DFT results

Task: estimate the HISS result for Mn on Ga's site in zinc-blende GaP in F-43m (net spin 4 μB at charge 0 and 5 μB at charge -1).
Answer: configuration coordinate displacement ΔQ for the 0/-1 transition 1.31 amu^½ Å and largest single-atom relaxation between charge states 0 and -1 0.06 angstrom

Q: What does DFT-HSE06 give for near-interfacial C_i defect in an a-HfO₂/a-InGaZn₄O₇ stack (4.5 Å into the amorphous InGaZn4O7 from interface 2, bonded to 3 O at charge +4, bonded to 1 Ga + 2 O at charge +2) (remark: one site in one model; the glass itself may hold the carrier; not converged with the cell's size; this method missed its lab check; includes rebonding)?
A: The configuration coordinate displacement ΔQ for the +4/+2 transition is 22.3 amu^½ Å.

Task: estimate the DFT-r2SCAN result for N replacing O in cubic Y₂O₃ in Ia3̄, #206 (net magnetization 1 μB (q = +4), 2 μB (q = +3), metastable geometry for q = +3) (remark: it has rearranged away from the named sites; one charge is never the lowest (negative U); a lower electronic state was found).
Answer: configuration coordinate displacement ΔQ for the +4/+3 transition 2.75 amu^½ Å and largest single-atom relaxation between charge states +4 and +3 0.16 angstrom

Q: What does DFT-r2SCAN give for Tc on Zr's site in monoclinic ZrO2 in P21/c (net spin 2 μB at charge -3 and 1 μB at charge -4, in a metastable form at charge -4) (remark: one charge is never the lowest (negative U); the spin is unsure; one charge would lose its carrier to a band)?
A: The configuration coordinate displacement ΔQ for the -3/-4 transition is 3.94 amu^½ Å and the largest single-atom relaxation between charge states -3 and -4 is 0.29 angstrom.